{"compound": "intermetallic Fe5Pt2Ni4Ag", "space_group": "Pmm2, orthorhombic", "system": "+1.5% [010]/[001] shear strain", "method": "MACE-MPA-0 (machine-learned potential)", "energy relative to the unstrained cell [meV/atom]": 1.000, "shear stress [GPa]": 1.665}